DFT results

Crystal	Symmetry	Method	Result
LaSn5	P4/mmm	r2SCAN+rVV10	formation energy from the elements -0.33 eV per atom
(10-10) ordered ThMg1.5Cd0.5 surface	P63/mmc, hexagonal	r2SCAN+rVV10	surface energy per unit area 1.16 J/m^2